{"formula": "NiBi2O6", "sg": "P42/mnm", "xc": "r²SCAN+rVV10", "N(E) within ~0.4 eV of EF [states/eV per atom]": 0.292, "spin polarization P close to the Fermi level [%]": -5.86, "largest on-site spin moment [Bohr magnetons]": 1.609}
{"formula": "NbWRu2O8", "sg": "Pmmm, no. 47", "case": "neutral Ru monovacancy (site 1 of 2), supercell size: 36 atoms", "xc": "PBEsol", "N(E) within ~0.4 eV of EF [states/eV per atom]": 0.549}
{"formula": "CaZn4Al2", "sg": "I4/mmm, no. 139", "case": "neutral Ca monovacancy, supercell size: 28 atoms", "xc": "HSE06", "N(E) within ~0.4 eV of EF [states/eV per atom]": 0.283}
{"formula": "Sc4Hf3TaN8", "sg": "R-3m", "case": "S substituting for N (next to 3 Hf and 3 Sc), 1 in 16", "xc": "PBEsol", "N(E) within ~0.4 eV of EF [states/eV per atom]": 0.263}